Calculated properties

Calculations on a slab cut parallel to the (100) plane of FePt2Ni8 (~12 Å thick, indexed on the ordered crystal's axes, outermost Pt replaced by Pd) with AM05 yield a calculated energy band gap of 0.00 eV. Calculations on BaSr2La4O9 (#146) with HSE06 hybrid DFT yield a calculated energy band gap of 4.61 eV. With HSE06 hybrid DFT, we obtain for a (11-20)-oriented surface of YNi2CuGa4 (#166) (thickness t = 10.1 Å) a calculated energy band gap of 0.00 eV. Calculations on ordered CuInSe1.5S0.5 (#5) with HSE06 hybrid DFT yield a calculated energy band gap of 0.95 eV. Experimentally, CuInSe1.5S0.5 (alloy, I-42d) has a band gap of 1.0 eV (film, spray pyrolysis). Calculations on MnCu2Ge (#63) with HSE06 hybrid DFT yield a calculated energy band gap of 0.00 eV. With HSE12, we obtain for a slab cut parallel to the (001) plane of ZnWO4 (thickness ≈ 8 Å, indexed as {101} in the underlying tetragonal cell, S substituted for the outermost O) a calculated energy band gap of 2.26 eV. Calculations on a (001)-oriented surface of ZnTiO3 (#2) (thickness t = 10.0 Å) with r2SCAN meta-GGA yield a calculated energy band gap of 3.46 eV. Experimentally, bulk ZnTiO3 (R-3) has a band gap of 3.1 eV. Calculations on a (010)-oriented surface of ordered Ta0.5Nb0.5NiAl2 (#8) (thickness t = 9.4 Å) with HSE06 hybrid DFT yield a calculated energy band gap of 0.00 eV.